Simulation summary

## the reaction CHCHCCH2O* → CHCHCCHO* + H* on Ru(10-15)
optB88-vdW//rev-vdW-DF2 results
remark: not checked against measurements
reaction energy for separately adsorbed reactants and products: -0.35 eV

## dissociation of adsorbed SiOH into adsorbed OH and Si on Mo(321)
RPBE//rev-vdW-DF2 results
remark: not checked against measurements
reaction energy for separately adsorbed reactants and products: -0.99 eV